Pd2TiIn (space group Fm-3m) by r2SCAN => spin moment of titanium 0.00 Bohr magnetons
CsCl-type TiFe by r2SCAN+rVV10 => spin moment of titanium 0.00 Bohr magnetons, spin moment of iron 0.00 Bohr magnetons
Ti5Si3 (space group P63/mcm) by r2SCAN0 => spin moment of titanium 0.51 Bohr magnetons
spinel LiTi2O4 by PBE+D3 => spin moment of titanium 0.00 Bohr magnetons
TiAu2 (space group I4/mmm) by HSE06 => spin moment of titanium 1.04 Bohr magnetons
Ti2Ga (space group P63/mmc) by AM05 => spin moment of titanium 0.00 Bohr magnetons
Na2Ti2Sb2O (space group I4/mmm) by r2SCAN+rVV10 => spin moment of titanium 0.52 Bohr magnetons
TiNiSb (space group F-43m) by LAK => spin moment of titanium 0.55 Bohr magnetons
Ti4Ni2O (space group Fd-3m) by optB86b-vdW => spin moment of titanium 0.07 Bohr magnetons, spin moment of nickel 0.06 Bohr magnetons
Ti5Ge3 (space group P63/mcm) by rVV10 => spin moment of titanium 0.00 Bohr magnetons
Ti4O7 (space group P-1) by r2SCAN => spin moment of titanium 0.39 Bohr magnetons
Na2Ti2As2O (space group I4/mmm) by SCAN => spin moment of titanium 0.49 Bohr magnetons